According to HSE06, a Si-on-Bi substitution in a sheet of Bi2Te3 (7.14% Si substitution) has a conduction band minimum below the vacuum level of 4.8 eV.
According to LDA, the (11-20) surface of Ga2PSb in P3m1 (6.1 Å film) has a conduction band minimum below the vacuum level of 4.9 eV.